Simulation summary

According to DFT (r2SCAN), ScPd6Ga2 in C2/m has an avg. Bader vol. (Sc) of 9.9 Å^3, an avg. Bader vol. (Pd) of 17.2 Å^3 and an avg. Bader vol. (Ga) of 12.4 Å^3.
At the DFT (r2SCAN) level, Mg2FePt5 in Pbam, #55 shows a N(E_F) including spin-orbit coupling of 0.52 per eV per atom and an E_coh with spin-orbit coupling of 4.81 eV/atom.